DFT results

We ran PW91 on an atomically thin sheet of nickel dioxide (NiO2) (+1.5% equibiaxial in-plane strain) (remark: without LO-TO splitting) and found that its ω_max(Γ) is 625 cm^-1. We ran LDA on Ir2Cl3Br3 [No. 6] and found that its calculated energy gap is 1.08 eV. When Nb4MnC2S4 [No. 10] is calculated with MACE-MPA-0 (machine-learned potential), the V/N is 15.2 Å³/atom. We ran GGA-PBEsol on 2H delafossite copper indium oxide (-3.6% biaxial strain parallel to (0001), zero out-of-plane strain) and found that its mean nearest-neighbor separation is 1.892 Å, its distance from oxygen to the closest atom in its first coordination shell is 1.812 Å and its distance from oxygen to the furthest atom in its first coordination sphere is 1.812 Å.